First-principles data

Crystal  Case  Theory  Remark  C_Q(¹⁷O) [MHz]  Electric-field-gradient (EFG) asymmetry η
amorphous oxide of In and Ga in the atomic ratio 1:5  O atom (bonded to 3 Ga; 2.62 Å from the defect) at an O vacancy holding one H (charge -1; as H on metal; the missing O was bonded to 1 In and 2 Ga; nearest metals In at 1.8 Å, Ga at 2.0 Å, Ga at 2.2 Å, Ga at 3.3 Å and Ga at 3.5 Å)  r²SCAN  such values missed their lab check; a learned potential made the glass; metals trap two of the electrons, and in HSE06 such forms are almost never as stable as charge +1  5.41  0.50